First-principles data

With RPBE on rescaled r²SCAN geometries, we obtain for a freestanding [100]-oriented nanowire, 0.95 nm in diameter, of RuAl (No. 221) (longitudinal transport at 300 K, one 16-atom Al8Ru8 unit per period) (remark: not checked against measurements; functionals differ widely on its moments) a ballistic conductance at E − E_F = -0.2 eV of 13.2 G₀, a ballistic conductance at E − E_F = -0.1 eV of 12.4 G₀, a ballistic conductance at E − E_F = +0.1 eV of 12.6 G₀ and a ballistic conductance at E − E_F = +0.2 eV of 10.7 G₀.

With r2SCAN, we obtain for a free-standing 0.74 nm diameter [100] nanowire of PtSi (Pnma) (16 atoms per repeat, as Pt8Si8, 300 K, current along the wire) (remark: not checked against measurements; partly reconstructed from the ideal cut) a ballistic conductance at E − E_F = -0.2 eV of 2.47 G₀, a ballistic conductance at E − E_F = -0.1 eV of 1.57 G₀, a ballistic conductance at E − E_F = +0.1 eV of 2.06 G₀ and a ballistic conductance at E − E_F = +0.2 eV of 2.65 G₀.

Calculations on a freestanding [100]-oriented nanowire, 1.2 nm in diameter, of PtAl (No. 198) (longitudinal transport at 300 K, one 38-atom Al19Pt19 unit per period) with PBEsol on rescaled r²SCAN geometries (remark: not checked against measurements) yield a ballistic conductance at E − E_F = -0.2 eV of 3.24 G₀, a ballistic conductance at E − E_F = -0.1 eV of 2.72 G₀, a ballistic conductance at E − E_F = +0.1 eV of 3.73 G₀ and a ballistic conductance at E − E_F = +0.2 eV of 3.86 G₀.

With RPBE on rescaled r²SCAN geometries, we obtain for a free-standing 0.44 nm diameter [111] nanowire of Ir (Fm-3m) (7 atoms per repeat, 300 K, current along the wire) (remark: not checked against measurements) a ballistic conductance at E − E_F = -0.2 eV of 1.77 G₀, a ballistic conductance at E − E_F = -0.1 eV of 0.951 G₀, a ballistic conductance at E − E_F = +0.1 eV of 0.835 G₀ and a ballistic conductance at E − E_F = +0.2 eV of 1.18 G₀.

With r2SCAN, we obtain for a freestanding [100]-oriented nanowire, 1.31 nm in diameter, of Ag (No. 225) (longitudinal transport at 300 K, 32 atoms per period) (remark: not checked against measurements) a ballistic conductance at E − E_F = -0.2 eV of 10.6 G₀, a ballistic conductance at E − E_F = -0.1 eV of 11.0 G₀, a ballistic conductance at E − E_F = +0.1 eV of 14.2 G₀ and a ballistic conductance at E − E_F = +0.2 eV of 13.0 G₀.

Calculations on a free-standing 0.43 nm diameter [100] nanowire of Rh (Fm-3m) (4 atoms per repeat, 300 K, current along the wire) with r2SCAN (remark: not checked against measurements; magnetic here, unlike the bulk, perhaps spuriously) yield a conductance in the ballistic limit of 3.56 G₀, an area-specific ballistic conductance G_bal/A of 1.90 ×10¹⁵ S/m², a ballistic G/A as a fraction of the bulk value of 0.801, a ratio of electrical conductivity to that of the bulk for a common constant relaxation time of 0.607 and a majority-spin fraction of the ballistic conductance of 44 %.

With PBEsol, we obtain for a freestanding [110]-oriented nanowire, 0.98 nm in diameter, of Pt (No. 225) (longitudinal transport at 300 K, 14 atoms per period) (remark: not checked against measurements) a ballistic conductance at E − E_F = -0.2 eV of 14.5 G₀, a ballistic conductance at E − E_F = -0.1 eV of 13.1 G₀, a ballistic conductance at E − E_F = +0.1 eV of 13.4 G₀ and a ballistic conductance at E − E_F = +0.2 eV of 13.2 G₀.

With r2SCAN, we obtain for a freestanding [10-10]-oriented nanowire, 1.2 nm in diameter, of MoP (No. 187) (longitudinal transport at 300 K, one 44-atom Mo22P22 unit per period) (remark: not checked against measurements; magnetic here, unlike the bulk, perhaps spuriously; functionals differ widely on its moments; the k-mesh may miscount a channel) a ballistic conductance at E − E_F = -0.2 eV of 3.33 G₀, a ballistic conductance at E − E_F = -0.1 eV of 2.91 G₀, a ballistic conductance at E − E_F = +0.1 eV of 2.62 G₀ and a ballistic conductance at E − E_F = +0.2 eV of 1.91 G₀.

With r2SCAN, we obtain for a freestanding [100]-oriented nanowire, 1.15 nm in diameter, of RhSi (No. 198) (longitudinal transport at 300 K, one 38-atom Rh19Si19 unit per period) (remark: not checked against measurements) a conductance in the ballistic limit of 3.84 G₀, an area-specific ballistic conductance G_bal/A of 0.285 ×10¹⁵ S/m², a ballistic G/A as a fraction of the bulk value of 2.98 and a ratio of electrical conductivity to that of the bulk for a common constant relaxation time of 1.92.

Calculations on a freestanding [2-1-10]-oriented nanowire, 0.84 nm in diameter, of NbSi2 (No. 180) (longitudinal transport at 300 K, one 18-atom Nb6Si12 unit per period) with PBEsol on rescaled r²SCAN geometries (remark: not checked against measurements; partly reconstructed from the ideal cut) yield a ballistic conductance at E − E_F = -0.2 eV of 3.70 G₀, a ballistic conductance at E − E_F = -0.1 eV of 4.59 G₀, a ballistic conductance at E − E_F = +0.1 eV of 2.26 G₀ and a ballistic conductance at E − E_F = +0.2 eV of 3.38 G₀.

With RPBE on rescaled r²SCAN geometries, we obtain for a freestanding [111]-oriented nanowire, 0.42 nm in diameter, of CoSi (No. 198) (longitudinal transport at 300 K, one 10-atom Co5Si5 unit per period) (remark: not checked against measurements; partly reconstructed from the ideal cut; a lower magnetic state may have been missed) a ballistic conductance at E − E_F = -0.2 eV of 1.37 G₀, a ballistic conductance at E − E_F = -0.1 eV of 0.948 G₀, a ballistic conductance at E − E_F = +0.1 eV of 1.28 G₀ and a ballistic conductance at E − E_F = +0.2 eV of 1.94 G₀.

Calculations on a free-standing 0.6 nm diameter [110] nanowire of Mo (Im-3m) (8 atoms per repeat, 300 K, current along the wire) with RPBE on rescaled r²SCAN geometries (remark: not checked against measurements; functionals differ widely on its moments; the k-mesh may miscount a channel) yield a ballistic conductance at E − E_F = -0.2 eV of 3.80 G₀, a ballistic conductance at E − E_F = -0.1 eV of 3.74 G₀, a ballistic conductance at E − E_F = +0.1 eV of 2.62 G₀ and a ballistic conductance at E − E_F = +0.2 eV of 1.63 G₀.